Relaxed structures from a DFT study of W substituting for Al at the coincidence interface of NiAl(110) with bcc Ta(110)

They can include metastable forms and reference structures, such as a clean host or a free molecule. Learned potentials proposed many of the starting structures, and made any amorphous part.

A slab (Al47Ni48Ta36W), relaxed in r2SCAN with the first 21 atoms held:
132
Lattice="8.5906 0 0 2.8635 8.0993 0 0 0 36.48" pbc="T T F"
Ta 1.503 1.775 13.38
Ta 4.367 1.775 13.38
Ta 7.23 1.775 13.38
Ta 3.086 4.408 13.448
Ta 5.95 4.408 13.448
Ta 8.814 4.408 13.448
Ta 4.67 7.041 13.38
Ta 7.533 7.041 13.38
Ta 10.397 7.041 13.38
Ni 1.654 0.359 15.676
Ni 4.518 0.359 15.676
Ni 7.381 0.359 15.676
Al 3.048 2.416 15.734
Al 5.911 2.416 15.734
Al 8.775 2.416 15.734
Ni 1.654 4.408 15.704
Ni 4.518 4.408 15.704
Ni 7.382 4.408 15.704
Al 3.125 6.4 15.734
Al 5.989 6.4 15.734
Al 8.852 6.4 15.734
W 8.814 4.408 4.814
Ta 3.087 0.358 6.444
Ta 2.096 3.078 6.376
Ta 4.979 3.07 6.44
Ta 4.058 5.746 6.439
Ta 6.941 5.738 6.376
Ta 0.294 0.311 6.454
Ta 5.879 0.407 6.454
Ta 7.802 2.971 6.573
Ta 9.825 5.846 6.573
Ta 1.197 1.694 8.729
Ta 4.043 1.716 8.707
Ta 3.083 4.401 8.711
Ta 5.954 4.415 8.711
Ta 4.994 7.1 8.707
Ta 7.84 7.122 8.729
Ta 6.882 1.678 8.784
Ta 8.814 4.408 8.819
Ta 10.746 7.138 8.784
Ta 2.163 3.075 11.042
Ta 5.031 3.077 11.038
Ta 4.006 5.739 11.038
Ta 6.874 5.74 11.042
Ta 5.945 0.349 11.111
Ta 0.228 0.367 11.111
Ta 3.087 0.358 11.071
Ta 7.889 3.079 11.052
Ta 9.739 5.737 11.052
Al 0.223 0.358 17.728
Al 3.087 0.359 17.728
Al 5.95 0.358 17.728
Ni 1.644 2.36 17.747
Ni 4.509 2.361 17.745
Ni 7.372 2.36 17.748
Ni 4.528 6.456 17.747
Ni 7.392 6.455 17.747
Ni 10.255 6.455 17.746
Al 3.086 4.408 17.751
Al 5.95 4.408 17.751
Al 8.814 4.408 17.751
Ni 1.655 0.358 19.765
Ni 4.519 0.358 19.764
Ni 7.38 0.358 19.763
Al 3.085 2.384 19.77
Al 5.946 2.384 19.772
Al 8.811 2.383 19.771
Ni 1.654 4.407 19.78
Ni 4.519 4.408 19.779
Ni 7.382 4.407 19.781
Al 3.088 6.431 19.77
Al 5.953 6.432 19.771
Al 8.817 6.431 19.772
Al 0.221 0.359 21.79
Al 3.088 0.357 21.791
Al 5.95 0.358 21.792
Ni 1.655 2.377 21.791
Ni 4.517 2.379 21.796
Ni 7.381 2.383 21.794
Al 3.087 4.407 21.803
Al 5.947 4.408 21.805
Al 8.816 4.407 21.805
Ni 4.518 6.438 21.791
Ni 7.383 6.432 21.794
Ni 10.246 6.436 21.796
Ni 1.655 0.358 23.808
Ni 4.516 0.351 23.81
Ni 7.384 0.364 23.811
Al 3.087 2.381 23.823
Al 5.943 2.384 23.823
Al 8.82 2.386 23.822
Ni 1.663 4.408 23.838
Ni 4.51 4.406 23.838
Ni 7.382 4.407 23.832
Al 3.086 6.433 23.823
Al 5.944 6.428 23.822
Al 8.821 6.431 23.823
Al 0.223 0.363 25.831
Al 3.087 0.352 25.831
Al 5.95 0.357 25.825
Ni 7.381 2.397 25.837
Ni 7.383 6.417 25.837
Ni 1.672 2.386 25.864
Ni 4.501 2.378 25.875
Al 3.087 4.407 25.872
Al 5.929 4.407 25.856
Al 8.834 4.408 25.856
Ni 4.501 6.429 25.864
Ni 10.263 6.437 25.875
Ni 1.655 0.357 27.82
Ni 4.521 0.359 27.83
Ni 7.38 0.355 27.83
Al 8.805 2.379 27.847
Ni 7.382 4.407 27.827
Al 5.959 6.435 27.847
Al 3.082 2.397 27.926
Al 5.962 2.38 27.85
Ni 1.669 4.41 27.91
Ni 4.504 4.404 27.91
Al 3.091 6.417 27.926
Al 8.802 6.434 27.85
Ni 1.548 2.345 29.767
Ni 4.618 2.358 29.767
Ni 7.385 2.376 29.778
Ni 7.379 6.438 29.778
Ni 4.625 6.469 29.767
Ni 10.145 6.456 29.767
Al 0.215 0.335 29.949
Al 3.094 0.38 29.949
Al 5.95 0.357 29.973
Al 5.97 4.41 29.95
Al 8.793 4.404 29.95
